Relaxed structures from a DFT study of Co on C's site at the 90° Shockley partial in C (Fd-3m)

They can include metastable forms and reference structures, such as a clean host or a free molecule. Learned potentials proposed many of the starting structures, and made any amorphous part.

The defect in the dipole's cell (C575Co, net moment 1 μB), relaxed in r2SCAN:
576
Lattice="12.3639 -12.4029 0.0097 13.8274 12.4029 -0.0127 0 0 10.0687" pbc="T T T"
C 12.917 -10.569 0.013
C 14.331 -10.036 0.016
C 9.896 -8.533 0.009
C 14.273 -8.491 0.012
C 11.353 -7.998 0.01
C 15.699 -7.958 0.009
C 6.914 -6.463 0.012
C 11.334 -6.443 0.009
C 15.688 -6.431 0.008
C 8.389 -5.929 0.003
C 12.796 -5.926 0.01
C 12.819 -4.38 0.01
C 17.152 -4.403 0.009
C 14.287 -3.87 0.01
C 18.6 -3.919 0.019
C 5.4 -3.846 0.003
C 9.896 -3.844 0.007
C 18.645 -2.387 0.034
C 9.96 -2.289 0.01
C 14.358 -2.328 0.011
C 2.36 -1.813 0.014
C 11.479 -1.79 0.01
C 15.829 -1.825 0.01
C 15.961 -0.279 0.008
C 2.194 -0.245 0.031
C 11.629 -0.245 0.021
C 0.705 0.264 0.013
C 4.979 0.319 0.046
C 13.114 0.261 0.011
C 22.327 1.736 -0.005
C 13.252 1.806 0.01
C 17.656 1.76 0.007
C 4.831 1.894 0.006
C 8.997 1.928 0.018
C 14.739 2.317 0.009
C 19.211 2.253 0.039
C 23.783 2.316 -0.003
C 10.43 2.375 0.008
C 19.244 3.835 0.026
C 10.486 3.899 0.004
C 14.813 3.862 0.007
C 20.743 4.348 0.006
C 11.933 4.392 0.003
C 16.296 4.372 0.008
C 7.639 5.948 -0.005
C 11.957 5.922 0.001
C 16.315 5.927 0.004
C 9.081 6.434 0.006
C 13.402 6.439 0
C 17.785 6.449 0.004
C 9.081 7.944 0.015
C 13.386 7.979 -0.004
C 17.766 8.013 -0.002
C 10.51 8.451 -0.006
C 14.823 8.506 -0.003
C 14.758 10.053 -0.005
C 20.085 -1.925 0.092
C 8.775 0.446 0.175
C 20.504 -0.431 0.68
C 7.272 0.458 0.843
C 6.944 1.945 1.139
C 7.661 -3.814 1.234
C 7.674 -2.233 1.204
C 21.944 -0.458 1.152
C 24.739 0.241 1.243
C 8.325 2.474 1.248
C 5.48 4.461 1.23
C 12.597 10.029 1.248
C 13.854 12.137 1.25
C 10.738 -10.592 1.263
C 12.167 -10.053 1.268
C 12.101 -8.507 1.268
C 16.423 -8.468 1.261
C 9.139 -8.031 1.268
C 13.539 -7.982 1.269
C 9.124 -6.453 1.265
C 13.523 -6.439 1.268
C 17.842 -6.437 1.254
C 19.286 -5.955 1.263
C 6.176 -5.936 1.27
C 10.599 -5.928 1.268
C 14.97 -5.923 1.267
C 19.294 -4.454 1.274
C 10.617 -4.367 1.268
C 14.993 -4.389 1.268
C 6.169 -4.345 1.26
C 20.726 -3.97 1.303
C 12.103 -3.861 1.27
C 16.446 -3.89 1.267
C 20.734 -2.47 1.341
C 16.507 -2.353 1.269
C 3.13 -2.319 1.274
C 12.172 -2.314 1.272
C 22.142 -1.965 1.268
C 17.958 -1.875 1.279
C 4.59 -1.759 1.282
C 13.662 -1.807 1.27
C 9.264 -1.741 1.251
C 13.789 -0.261 1.271
C 18.085 -0.318 1.268
C 4.435 -0.197 1.342
C 9.515 -0.191 1.314
C 15.273 0.246 1.265
C 2.89 0.294 1.302
C 10.973 0.281 1.287
C 19.89 1.715 1.348
C 11.101 1.83 1.271
C 15.435 1.791 1.27
C 2.709 1.857 1.267
C 21.518 2.209 1.268
C 12.564 2.328 1.269
C 16.958 2.292 1.274
C 4.098 2.405 1.259
C 17.02 3.847 1.271
C 21.484 3.814 1.26
C 12.635 3.869 1.264
C 8.346 3.959 1.257
C 9.785 4.422 1.261
C 14.1 4.38 1.264
C 18.516 4.355 1.281
C 9.802 5.932 1.263
C 14.125 5.925 1.26
C 18.527 5.933 1.268
C 11.24 6.433 1.259
C 15.584 6.445 1.26
C 11.231 7.956 1.257
C 15.566 7.997 1.257
C 12.654 8.488 1.254
C 17.02 8.531 1.258
C 14.006 10.566 1.251
C 19.541 0.162 1.558
C 7.37 -0.158 2.318
C 22.535 0.188 2.449
C 6.203 2.471 2.435
C 12.921 -10.568 2.528
C 14.332 -10.034 2.532
C 9.901 -8.53 2.525
C 14.273 -8.493 2.528
C 11.356 -7.997 2.526
C 15.698 -7.967 2.525
C 6.916 -6.463 2.527
C 11.336 -6.443 2.526
C 15.686 -6.44 2.524
C 8.389 -5.925 2.521
C 12.797 -5.926 2.527
C 17.123 -5.937 2.518
C 12.819 -4.381 2.527
C 17.139 -4.426 2.525
C 8.395 -4.34 2.512
C 18.578 -3.961 2.527
C 14.285 -3.872 2.527
C 5.432 -3.816 2.523
C 9.891 -3.837 2.527
C 18.596 -2.476 2.542
C 22.842 -2.424 2.524
C 9.944 -2.279 2.533
C 14.354 -2.33 2.527
C 5.391 -2.218 2.515
C 2.353 -1.814 2.527
C 11.471 -1.787 2.536
C 15.818 -1.831 2.526
C 7.021 -1.698 2.451
C 15.939 -0.281 2.521
C 24.056 -0.296 2.485
C 2.189 -0.244 2.536
C 17.398 0.19 2.504
C 0.711 0.264 2.519
C 13.113 0.261 2.54
C 17.649 1.747 2.55
C 13.252 1.806 2.53
C 22.339 1.755 2.499
C 4.806 1.943 2.525
C 8.965 1.877 2.518
C 14.74 2.316 2.528
C 23.794 2.319 2.506
C 10.415 2.351 2.525
C 10.478 3.887 2.52
C 14.814 3.862 2.524
C 6.201 3.967 2.472
C 20.75 4.349 2.525
C 11.93 4.385 2.521
C 16.298 4.373 2.525
C 7.631 4.453 2.507
C 11.955 5.917 2.518
C 16.318 5.931 2.52
C 7.639 5.952 2.517
C 9.084 6.431 2.524
C 13.401 6.436 2.517
C 17.793 6.458 2.521
C 9.085 7.935 2.535
C 13.386 7.977 2.513
C 17.777 8.031 2.515
C 10.51 8.455 2.52
C 14.821 8.505 2.513
C 14.756 10.051 2.51
C 11.862 10.539 2.505
C 19.976 -1.948 2.647
C 11.62 -0.244 2.552
C 8.822 0.317 2.555
C 19.241 2.251 2.588
C 19.254 3.826 2.555
C 5.028 0.447 2.697
C 19.625 -0.454 2.987
C 6.519 0.454 3.376
C 18.138 -0.446 3.647
C 21.969 -0.327 3.721
C 6.847 1.933 3.67
C 10.74 -10.592 3.78
C 12.168 -10.054 3.786
C 12.101 -8.507 3.786
C 16.42 -8.463 3.788
C 9.155 -8.011 3.785
C 13.539 -7.983 3.787
C 9.134 -6.444 3.781
C 13.522 -6.441 3.786
C 17.843 -6.438 3.774
C 19.286 -5.951 3.785
C 6.176 -5.937 3.786
C 10.604 -5.923 3.784
C 14.967 -5.927 3.784
C 10.62 -4.366 3.784
C 14.989 -4.396 3.786
C 19.295 -4.449 3.792
C 6.169 -4.348 3.779
C 20.733 -3.97 3.805
C 12.106 -3.86 3.786
C 16.436 -3.903 3.784
C 7.657 -3.814 3.77
C 20.727 -2.467 3.831
C 16.49 -2.378 3.787
C 3.12 -2.327 3.78
C 12.176 -2.315 3.789
C 7.666 -2.229 3.752
C 17.922 -1.933 3.776
C 22.105 -1.907 3.766
C 4.558 -1.76 3.778
C 13.666 -1.807 3.787
C 9.225 -1.741 3.811
C 13.801 -0.261 3.792
C 4.286 -0.19 3.84
C 15.286 0.245 3.783
C 24.746 0.243 3.751
C 2.84 0.288 3.805
C 10.923 0.287 3.823
C 11.091 1.83 3.791
C 15.437 1.791 3.788
C 2.704 1.86 3.785
C 12.562 2.326 3.786
C 16.955 2.293 3.787
C 21.584 2.291 3.787
C 4.097 2.42 3.786
C 8.29 2.393 3.759
C 17.02 3.849 3.785
C 21.522 3.848 3.779
C 8.328 3.921 3.766
C 12.635 3.868 3.781
C 9.776 4.402 3.775
C 14.1 4.379 3.781
C 18.518 4.359 3.793
C 5.482 4.456 3.752
C 9.797 5.917 3.777
C 14.125 5.924 3.777
C 18.527 5.935 3.782
C 11.24 6.424 3.774
C 15.583 6.443 3.777
C 11.233 7.947 3.771
C 15.565 7.994 3.773
C 12.656 8.486 3.769
C 17.016 8.528 3.772
C 12.602 10.03 3.764
C 14.011 10.566 3.767
C 13.865 12.137 3.759
C 9.369 -0.195 3.86
C 20.129 1.732 3.851
C 20.521 0.174 3.96
C 6.427 -0.177 4.831
C 12.919 -10.569 5.05
C 9.906 -8.526 5.046
C 14.274 -8.492 5.047
C 11.358 -7.994 5.046
C 15.698 -7.959 5.044
C 6.917 -6.461 5.045
C 11.337 -6.441 5.045
C 15.688 -6.433 5.043
C 8.392 -5.927 5.038
C 12.797 -5.925 5.045
C 17.129 -5.927 5.037
C 12.82 -4.379 5.046
C 17.149 -4.408 5.043
C 8.4 -4.349 5.029
C 14.288 -3.871 5.045
C 5.401 -3.845 5.037
C 9.897 -3.843 5.042
C 22.842 -2.434 5.017
C 5.342 -2.29 5.028
C 9.961 -2.288 5.045
C 14.358 -2.327 5.046
C 2.362 -1.812 5.049
C 11.48 -1.79 5.046
C 15.83 -1.83 5.041
C 6.796 -1.723 4.963
C 15.993 -0.286 5.019
C 24.097 -0.293 5.007
C 17.539 0.198 4.987
C 22.652 0.182 4.968
C 0.709 0.264 5.049
C 13.118 0.26 5.047
C 17.69 1.746 5.02
C 13.253 1.805 5.045
C 22.367 1.756 5.036
C 4.831 1.894 5.041
C 14.741 2.315 5.043
C 23.804 2.325 5.037
C 10.43 2.374 5.042
C 6.205 2.451 4.968
C 19.261 3.825 5.045
C 10.486 3.898 5.039
C 14.814 3.861 5.04
C 6.196 3.956 5.001
C 7.63 4.442 5.022
C 11.933 4.391 5.038
C 16.297 4.37 5.04
C 20.752 4.352 5.038
C 7.639 5.944 5.029
C 11.958 5.92 5.035
C 16.316 5.927 5.037
C 9.086 6.423 5.034
C 13.402 6.438 5.034
C 17.785 6.452 5.036
C 9.087 7.923 5.038
C 13.387 7.979 5.03
C 17.766 8.015 5.031
C 10.512 8.448 5.02
C 14.823 8.506 5.031
C 14.76 10.053 5.03
C 11.866 10.536 5.015
C 14.332 -10.035 5.051
C 18.597 -3.927 5.051
C 18.637 -2.399 5.057
C 20.087 -1.954 5.111
C 2.196 -0.245 5.066
C 11.63 -0.245 5.057
C 4.979 0.319 5.08
C 8.996 1.928 5.053
C 19.256 2.241 5.059
C 8.775 0.446 5.21
C 20.421 -0.467 5.338
C 7.272 0.458 5.878
C 21.917 -0.468 6.1
C 7.674 -2.232 6.239
C 6.944 1.944 6.174
C 10.741 -10.592 6.303
C 12.168 -10.053 6.307
C 12.102 -8.506 6.305
C 16.423 -8.468 6.296
C 9.141 -8.03 6.304
C 13.54 -7.981 6.305
C 9.125 -6.452 6.3
C 13.524 -6.439 6.304
C 17.842 -6.437 6.289
C 19.285 -5.956 6.298
C 6.176 -5.934 6.303
C 10.6 -5.927 6.304
C 14.971 -5.922 6.302
C 19.297 -4.456 6.305
C 10.618 -4.366 6.303
C 14.996 -4.387 6.303
C 6.169 -4.345 6.293
C 20.739 -4.001 6.314
C 12.104 -3.86 6.305
C 16.45 -3.886 6.302
C 7.661 -3.813 6.269
C 20.752 -2.529 6.32
C 3.13 -2.318 6.309
C 12.174 -2.313 6.308
C 16.513 -2.349 6.302
C 22.137 -1.966 6.268
C 17.966 -1.869 6.305
C 4.59 -1.759 6.317
C 13.668 -1.805 6.305
C 9.264 -1.74 6.286
C 13.803 -0.262 6.301
C 18.11 -0.32 6.288
C 9.516 -0.191 6.348
C 15.305 0.246 6.291
C 24.741 0.24 6.278
C 2.89 0.294 6.338
C 10.974 0.281 6.322
C 19.905 1.711 6.344
C 11.101 1.83 6.306
C 15.447 1.789 6.296
C 2.709 1.857 6.303
C 21.526 2.211 6.299
C 12.565 2.328 6.303
C 16.97 2.286 6.296
C 4.098 2.405 6.294
C 8.325 2.474 6.283
C 17.025 3.845 6.295
C 21.487 3.817 6.294
C 12.636 3.869 6.298
C 8.346 3.959 6.292
C 9.786 4.421 6.295
C 14.101 4.38 6.297
C 18.519 4.359 6.3
C 5.48 4.46 6.266
C 9.803 5.929 6.296
C 14.125 5.924 6.294
C 18.527 5.935 6.293
C 11.241 6.432 6.292
C 15.585 6.444 6.294
C 11.232 7.955 6.287
C 15.566 7.996 6.291
C 12.654 8.487 6.286
C 17.02 8.531 6.292
C 12.598 10.028 6.279
C 14.006 10.566 6.285
C 13.855 12.136 6.286
C 4.435 -0.197 6.378
C 19.591 0.156 6.36
C 7.37 -0.158 7.352
C 8.394 -4.34 7.546
C 22.842 -2.428 7.544
C 5.39 -2.218 7.549
C 7.02 -1.698 7.486
C 19.99 -0.541 7.547
C 24.041 -0.302 7.51
C 22.49 0.171 7.482
C 22.31 1.737 7.539
C 23.78 2.309 7.546
C 6.204 2.471 7.47
C 6.201 3.967 7.506
C 7.631 4.454 7.542
C 13.385 7.977 7.547
C 17.777 8.03 7.549
C 10.51 8.453 7.547
C 14.82 8.504 7.548
C 14.755 10.05 7.545
C 11.859 10.537 7.532
C 12.92 -10.569 7.565
C 14.332 -10.033 7.568
C 9.894 -8.536 7.561
C 14.274 -8.492 7.563
C 11.352 -8 7.562
C 15.699 -7.964 7.56
C 6.914 -6.462 7.56
C 11.334 -6.445 7.561
C 15.689 -6.436 7.559
C 8.388 -5.925 7.555
C 12.797 -5.926 7.562
C 17.128 -5.93 7.553
C 12.821 -4.38 7.562
C 17.146 -4.413 7.559
C 14.29 -3.869 7.562
C 18.589 -3.94 7.563
C 5.432 -3.816 7.557
C 9.891 -3.837 7.562
C 18.619 -2.433 7.565
C 9.944 -2.278 7.567
C 14.362 -2.326 7.562
C 20.063 -1.991 7.564
C 2.352 -1.815 7.562
C 11.473 -1.786 7.57
C 15.834 -1.823 7.561
C 15.966 -0.274 7.556
C 2.188 -0.245 7.572
C 11.623 -0.244 7.584
C 17.453 0.213 7.56
C 0.709 0.264 7.554
C 8.822 0.317 7.589
C 13.121 0.262 7.571
C 13.256 1.806 7.562
C 17.657 1.763 7.574
C 4.806 1.944 7.56
C 8.965 1.877 7.552
C 14.745 2.315 7.558
C 19.216 2.275 7.591
C 10.415 2.352 7.56
C 19.243 3.841 7.563
C 10.478 3.888 7.556
C 14.816 3.861 7.555
C 11.93 4.386 7.555
C 16.299 4.371 7.555
C 20.744 4.35 7.554
C 11.955 5.918 7.552
C 16.319 5.93 7.552
C 7.639 5.953 7.552
C 9.085 6.43 7.559
C 13.4 6.436 7.551
C 17.793 6.456 7.553
C 9.087 7.931 7.564
C 5.028 0.447 7.732
C 6.519 0.454 8.411
C 6.848 1.934 8.705
C 10.727 -10.597 8.815
C 12.162 -10.056 8.821
C 12.098 -8.509 8.821
C 16.421 -8.462 8.822
C 9.144 -8.019 8.82
C 13.538 -7.983 8.821
C 9.129 -6.448 8.816
C 13.522 -6.44 8.82
C 17.845 -6.434 8.808
C 6.174 -5.939 8.82
C 10.601 -5.926 8.818
C 14.97 -5.924 8.819
C 19.286 -5.946 8.819
C 10.619 -4.367 8.818
C 14.994 -4.39 8.82
C 19.296 -4.44 8.827
C 6.168 -4.349 8.814
C 20.731 -3.962 8.839
C 12.106 -3.86 8.82
C 16.447 -3.89 8.819
C 7.657 -3.815 8.804
C 20.74 -2.458 8.85
C 16.51 -2.361 8.822
C 3.12 -2.328 8.814
C 12.177 -2.315 8.822
C 7.666 -2.23 8.787
C 17.961 -1.882 8.826
C 22.124 -1.925 8.801
C 4.557 -1.76 8.813
C 13.669 -1.805 8.821
C 9.225 -1.741 8.845
C 18.084 -0.368 8.804
C 21.964 -0.409 8.768
C 13.803 -0.26 8.823
C 15.289 0.249 8.818
C 24.728 0.239 8.785
C 2.84 0.288 8.84
C 11.092 1.83 8.824
C 15.437 1.794 8.82
C 19.998 1.827 8.841
C 2.705 1.861 8.82
C 12.564 2.326 8.819
C 16.949 2.299 8.822
C 21.528 2.259 8.815
C 4.098 2.421 8.82
C 8.29 2.394 8.793
C 21.504 3.839 8.812
C 8.328 3.922 8.801
C 12.635 3.869 8.815
C 17.017 3.851 8.819
C 9.776 4.404 8.812
C 14.101 4.379 8.814
C 18.512 4.36 8.824
C 5.483 4.458 8.786
C 9.796 5.922 8.815
C 14.125 5.924 8.811
C 18.525 5.934 8.815
C 11.238 6.427 8.809
C 15.584 6.442 8.811
C 11.23 7.95 8.806
C 15.564 7.993 8.807
C 12.653 8.487 8.804
C 17.016 8.526 8.806
C 12.597 10.03 8.798
C 14.007 10.566 8.801
C 13.856 12.136 8.793
C 4.286 -0.19 8.874
C 9.37 -0.195 8.894
C 10.925 0.287 8.855
Co 19.991 0.027 9.116
C 6.427 -0.177 9.865
C 6.796 -1.723 9.997
C 24.081 -0.296 10.043
C 22.609 0.165 10.015
C 6.205 2.451 10.002
C 6.197 3.958 10.035
C 17.131 -5.924 10.07
C 8.399 -4.35 10.063
C 22.84 -2.439 10.066
C 5.342 -2.29 10.062
C 17.471 0.213 10.065
C 7.63 4.445 10.056
C 11.862 10.536 10.054
